Simulation summary

compound	space group	case	theory	mean density of states in a window of roughly ±0.4 eV centred on E_F [states/eV per atom]
Hf3Si	Pm-3n	Sc substituting for Hf, 1 in 24	rev-vdW-DF2	1.075